H added to a Si vacancy near the interface of amorphous SiO2 on amorphous InGaZnO4, 1.8 Å into the amorphous SiO2 from interface 1
functional: HISS
remark: one site in one model; a metastable level in HSE06; includes a wider rearrangement of the stack; a broken-symmetry spin state; the same calculation in HSE06 missed its lab check
transition level above valence band of amorphous InGaZnO4 (+2/+1): 0.30 eV

near-interface oxygen vacancy in the a-HfO2/a-InGaZnO4 stack with 2 Al substituted for 2 Hf next to the vacancy, 0.0 Å into the amorphous HfO2 from interface 1
functional: HISS
remark: one site in one model; a metastable level in HSE06; the defect moves or rebonds away from this site; includes a wider rearrangement of the stack; an unsure charge correction; the same calculation in HSE06 missed its lab check
transition level above valence band of amorphous InGaZnO4 (+1/0): 1.13 eV

C replacing O, plus added H, near the interface of an amorphous Al2O3 layer on amorphous InGaZnO4, 1.2 Å into the amorphous InGaZnO4 from interface 1
functional: DFT (r2SCAN)
remark: one site in one model; a metastable level in HSE06; the glass itself may hold the carrier; includes a wider rearrangement of the stack; the same calculation in HSE06 missed its lab check
transition level above valence band of amorphous InGaZnO4 (+4/+3): 1.07 eV